| Formula | Case | Functional | Remark | Result |
|---|---|---|---|---|
| clean, 2×1-reconstructed (001) face of germanium | band of the Ge-B stretch of BH2 bonded to two Ge (the lower in wavenumber of 2 such; one mode per cell) at the reacting site after the step BH3(g) → BH2* + H* (at the two atoms of one dimer (bare Ge and bare Ge)), cell area 2.6 nm² | PBEsol | other bonds also changed, which the equation doesn't show; the product may have lower forms | harm. freq. 404 cm⁻¹ |
| argutite (germanium oxide) | As–Si complex (As_Ge–Si_Ge), charge -1, atom: O with 1 Si at 1.74 Å, 1 Ge at 1.88 Å and 1 As at 2.05 Å, 1.7 Å from the defect | r2SCAN ΔSCF | such values missed their lab check | O 1s core-level shift relative to the perfect crystal -1.05 eV; initial-state O 1s binding-energy shift with respect to the pristine crystal -0.90 eV; final-state contribution to the O 1s core-level shift relative to the perfect crystal -0.15 eV |
| amorphous LaAlO3 | reaction La-O + H2 → La-H + H-O of one molecule with one La-O bond, at one 2.64 Å bond picked as typical, with the attacked La bonded to 7 O, and the leaving O to 2 Al and 1 La at angles of 92° and 113° to the bond | transition-state theory on r2SCAN+rVV10 | not checked against measurements; a learned potential made the glass; other bonds change too; the attacked bond doesn't fully break; no tunnelling or back reaction | log10 prefactor (s⁻¹, incl. ZPE term, 25 °C) 12.7; log10 prefactor (s⁻¹, incl. ZPE term, 400 °C) 12.6; log10 prefactor (s⁻¹, incl. ZPE term, 900 °C) 12.5 |
| gaseous SnCl2 | name: tin dichloride | binary-encounter-Bethe (BEB) theory on G0W0 levels//ωB97X-D3(BJ) | not checked against measurements | ⟨σ_ion v⟩ for Maxwellian electrons at kT_e = 2 eV 3.3e-16 m³/s; ⟨σ_ion v⟩ for Maxwellian electrons at kT_e = 3 eV 2.8e-15 m³/s; ⟨σ_ion v⟩ for Maxwellian electrons at kT_e = 5 eV 1.8e-14 m³/s; ⟨σ_ion v⟩ for Maxwellian electrons at kT_e = 10 eV 9e-14 m³/s |